DFT results

formula, space group, case, theory, remark, result
Y4S3O4, Amm2, at 4.5 GPa, r2SCAN50, -, computed minimum direct band gap 5.945 eV
RuO2, P42/mnm, +2.25% shear strain between [100] and [001], r2SCAN meta-GGA, -, R(589 nm) 60.22 %; n(589 nm) 0.512; absorption index k at 589 nm 1.692; n(193 nm) 2.011; absorption index k at 193 nm 1.023
Pd3Al, Pm-3m, -, r2SCAN meta-GGA, -, average volume per atom 14.5 Å³ per atom
hexagonal Mn3Sn, P6_3/mmc, -, r2SCAN meta-GGA, doubtful, formation enthalpy -0.04 eV/atom
hexagonal CoWAs2, P6_3/mmc, same cell size and shape as CoWP2, PBEsol+DMFT, -, long-time d-shell moment in the paramagnet (maximum over sites) 0.052 μB; largest equal-time local magnetic moment of any d shell 1.283 μB; quasi-particle mass in units of the bare band mass 1.129
monoclinic In4PbGe3Te4, Pm, +0.75% isotropic strain within the (001) plane, r2SCAN+D3(BJ), -, maximum distance from Ge to its first-shell neighbors 2.753 Å; out-of-plane strain ε_⊥ for the (001) orientation -0.611 %
trigonal SnPt2S2Se4, P3m1, under uniaxial strain of +2.4% in the [1-100] direction, TASK, -, computed bandgap 0.00 eV
orthorhombic TaW3Cu2, Cmmm, under uniaxial strain of +1.5% in the [010] direction, DFT (PBEsol), -, average volume per atom 14.8 Å³ per atom
trigonal La2InGaC2O2, P3m1, -, r2SCAN meta-GGA, -, electron effective mass 0.25 m0
monoclinic CaOF, C2/m, "ε_biax = +3.6% in the (001) plane, all other strains zero", SevenNet-0 (machine-learned potential), -, "strain energy 16.36 meV/atom; average in-plane normal stress (+ tensile, − compressive) 5.012 GPa"
monoclinic Sb2B2PAs3, Cm, -, r2SCAN meta-GGA, -, density ρ 5.118 g/cm³; ⟨d_NN⟩ 2.168 Å; unit-cell parameter a 12.31 Å; cell length b 3.358 Å; c-axis lattice parameter 8.615 Å; β (conventional cell) 108.5 degrees
tetragonal V2MoAl, P4_2/mmc, under uniaxial strain of -1.5% in the [110] direction, DFT (PBEsol), -, average volume per atom 13.9 Å³ per atom